Simulation summary

formula	symmetry	theory	theoretical smallest direct gap [eV]	shear modulus (Hill average) [GPa]	Young's modulus (Hill average) [GPa]	Poisson's ratio (Hill average)
monoclinic C14H8Se2	P21/c, #14	HSE06+D3(BJ)	3.133	4.81	12.51	0.301